DFT results

rhombohedral CuF3 [#167]; mBJ; calculated gap between filled and empty levels: 0.000 eV
tetragonal TaAs [#109], W-on-As substitution, 10% W; r2SCAN meta-GGA; calculated gap between filled and empty levels: 0.000 eV
2H-SnS2 [P-3m1], Rh substituting for Sn, 1 in 9; HSE06+D3(BJ); calculated gap between filled and empty levels: 0.000 eV
tetradymite-type Bi2Te2Se, Si-on-Bi substitution, 1 in 14; HSE06+D3(BJ); calculated gap between filled and empty levels: 0.000 eV
In5Ga3As8 [Pm], neutral As vacancy (site 5 of 8), 32-atom cell; GGA-PBEsol; calculated gap between filled and empty levels: 0.000 eV
delta-GaSe [P63mc], Si substituting for Ga (site 2 of 4), 1 in 24; HSE06+D3(BJ); calculated gap between filled and empty levels: 0.000 eV
Sc5In3N8 [P4mm], S substituting for N (site 8 of 8), 12.5% S; r2SCAN+D3(BJ)-ATM; calculated gap between filled and empty levels: 0.000 eV
monoclinic ordered Si0.5Ge0.5 [#11], As-on-Ge substitution (next to 1 Ge and 3 Si), 25% As; WC; calculated gap between filled and empty levels: 0.000 eV